Computed values

* zinc-blende AlP (F-43m), interstitial Ta: DFT-r2SCAN (remark: the spin is unsure; a lower state may be missing) local moment on the Ta atom (charge +1, in its PAW sphere) 0.96 μB, local moment on the Ta atom (charge 0, in its PAW sphere) 0.48 μB
* YAG (Y3Al5O12) (Ia-3d), interstitial Ta: DFT-r2SCAN (remark: the spin is unsure; a lower state may be missing) local moment on the Ta atom (charge +2, in its PAW sphere) 0.58 μB